First-principles data

## α-quartz SiO2 in P3221, S on O's site next to Zr on Si's site, charge -1, spin 1/2, about C1 symmetry, nucleus: S with 1 Si at 2.02 Å and 1 Zr at 2.47 Å, part of the defect, 2.47 Å from the atom with the most spin
PBEsol on HSE06 geometries results
³³S quadrupolar coupling constant C$_{Q}$: -15.0 MHz
Voronoi atomic spin population ρ: 0.056 electrons

## monoclinic HfO$_{2}$, Sr replacing Hf paired with S replacing O, charge -1, spin 1/2, on the O site with 3 Hf at a mean 2.08 Å, about C1 symmetry, nucleus: S with 2 O at 2.33 to 2.56 Å, 3 Hf at 2.44 to 2.73 Å and 1 Sr at 2.92 Å, part of the defect and with the most spin
DD-PBE0 on HSE06 geometries results
remark: this charge is never the stable one
³³S quadrupolar coupling constant C$_{Q}$: -30.5 MHz
Voronoi atomic spin population ρ: 0.572 electrons

## wurtzite GaN in P6$_{3}$mc, #186, S replacing N paired with Mn replacing Ga, charge +1, spin 2, about Cs symmetry, nucleus: S with 3 Ga at 2.24 to 2.26 Å and 1 Mn at 2.34 Å, part of the defect, 2.34 Å from the atom with the most spin
DD-PBE0 on HSE06 geometries results
³³S quadrupolar coupling constant C$_{Q}$: 4.16 MHz
Voronoi atomic spin population ρ: 0.072 electrons

## zinc-blende GaAs in F-43m, #216, S replacing As paired with O replacing As, charge +1, spin 1/2, about Cs symmetry, nucleus: S with 4 Ga at 2.44 to 2.50 Å, part of the defect, 2.5 Å from the atom with the most spin
r2SCAN on HSE06 geometries results
remark: this charge is never the stable one
³³S quadrupolar coupling constant C$_{Q}$: 2.55 MHz
Voronoi atomic spin population ρ: 0.063 electrons

## 4H-SiC in P6$_{3}$mc, #186, S replacing C paired with Be replacing Si, 4H polytype, charge +1, spin 1/2, on the hexagonal site of Si and the quasi-cubic site of C, about C1 symmetry, nucleus: S with 1 Be at 2.09 Å and 3 Si at 2.17 to 2.19 Å, part of the defect, 3.08 Å from the atom with the most spin
DD-PBE0 on HSE06 geometries results
³³S quadrupolar coupling constant C$_{Q}$: 9.61 MHz
Voronoi atomic spin population ρ: 0.024 electrons

## cubic diamond (C), substitutional S paired with substitutional Al, charge 0, spin 1/2, about Cs symmetry, nucleus: S with 3 C at 1.71 to 1.72 Å and 1 Al at 2.01 Å, part of the defect and with the most spin
PBEsol on HSE06 geometries results
³³S quadrupolar coupling constant C$_{Q}$: 32.6 MHz
Voronoi atomic spin population ρ: 0.285 electrons